Task: estimate the BLYP result for LaRuNi intermetallic (space group Imma, orthorhombic) (remark: doubtful: it includes the strain energy of another functional's geometry).
Answer: formation enthalpy -0.26 eV atom⁻¹

Q: What does SevenNet-l3i5 (machine-learned potential) give for Ni2CuIn intermetallic (space group P4/mmm, tetragonal)?
A: The formation enthalpy is -0.08 eV atom⁻¹.